Calculated properties

When KLuO2 [#194] is calculated with PBEsol, the directionally averaged hole effective mass (harmonic mean) is 1.210 m_0.
We ran N12 on CaZrGe2O7 [#5] (remark: doubtful) and found that its directionally averaged hole effective mass (harmonic mean) is 2.336 m_0.
When YBO2S [#36] is calculated with r2SCAN+D3(BJ) (remark: doubtful), the directionally averaged hole effective mass (harmonic mean) is 0.953 m_0.
We ran PBEsol on LiLaNBr [R3m] and found that its directionally averaged hole effective mass (harmonic mean) is 1.291 m_0, its Voigt–Reuss–Hill shear modulus is 14.67 GPa, its VRH Young's modulus is 39.91 GPa, its elastic stiffness c11 is 85.41 GPa and its elastic stiffness c12 is 46.65 GPa.